| compound | system | theory | nearest Cu neighbour distance from the Ta solute [Å] | Bader charge on the Ta solute atom [e] | Hirshfeld magnetic moment of the tantalum solute [μ_B] | Voronoi cell volume of the Ta solute [Å^3] |
|---|---|---|---|---|---|---|
| Ta at the Σ5 (001) twist grain boundary in fcc Cu | most stable solute configuration, Γ = 1/0.64 atoms/nm² | r2SCAN meta-GGA | 2.65 | 1.22 | 0.00 | 13.8 |